First-principles data

Task: estimate the PBEsol+D3(BJ) result for In7P4As3 (Cm).
Answer: mean electron mass 0.03 electron masses

Q: What does vdW-DF-C09 give for ordered Zr0.25Ti0.75O2 (Cm) (-1.5% biaxial strain in the (010) plane)?
A: The mean electron mass is 0.62 electron masses.

Task: estimate the TASK result for Zr3Se2S4 (P-1) (+0.5% biaxial strain in the (001) plane) (remark: doubtful).
Answer: mean electron mass 0.67 electron masses

Q: What does RPBE give for ordered BaZr0.5Ti0.5O3 (P4/mmm)?
A: The mean electron mass is 0.65 electron masses.

Q: What does r²SCAN give for ordered LiTa0.5Nb0.5O3 (R3) (remark: doubtful)?
A: The mean electron mass is 1.30 electron masses.

Task: estimate the WC result for Sc2AlN3 (I-4m2).
Answer: mean electron mass 0.65 electron masses

Q: What does GGA-PBE give for ordered Ge1.5Si1.5N4 (R3) (+1.2% biaxial strain in the (10-10) plane)?
A: The mean electron mass is 0.32 electron masses.

Q: What does DFT-LDA give for Al1 In1 O3 (R32) (+1.5% uniaxial strain along [1-100])?
A: The mean electron mass is 0.26 electron masses.

Q: What does GGA-PBEsol give for Ca2 F6 Pb1 (P-3m1)?
A: The mean electron mass is 0.73 electron masses.

Q: What does GGA-PBE give for PbAl2HfO6 (P4/mmm) (at 6 GPa)?
A: The mean electron mass is 0.52 electron masses.

Task: estimate the GGA-PBEsol result for BaTiSe2H2 (Pmm2).
Answer: mean electron mass 0.62 electron masses

Q: What does GGA-PBE give for In2Si2O7 (C2/m)?
A: The mean electron mass is 0.35 electron masses.

Task: estimate the DFT-LDA result for Ge4SSe2Te (Pm) (-2.25% uniaxial strain along [010]).
Answer: mean electron mass 0.25 electron masses

Q: What does mBJ give for Ba1 O9 Sr2 Zr3 (P4/mmm)?
A: The mean electron mass is 0.60 electron masses.

Task: estimate the GGA-PBE result for Nb1 O5 Ta1 (Cm) (-2.25% biaxial strain in the (001) plane, other dimensions held).
Answer: mean electron mass 0.79 electron masses

Task: estimate the GGA-PBE result for TiSiO4 (titanium orthosilicate) (P-3m1) (on the lattice of HfSiO4).
Answer: mean electron mass 1.38 electron masses